First-principles data

| formula | space group | method | density of states within about 0.2 eV of the Fermi level [states/eV per atom] | mean Fermi velocity [10⁵ m/s] | elastic constant C11 [GPa] | elastic constant C12 [GPa] | elastic constant C44 [GPa] |
|---|---|---|---|---|---|---|---|
| SiPd | F-43m | DFT (PBE) | 0.434 | 9.815 | 90.33 | 97.14 | -8.80 |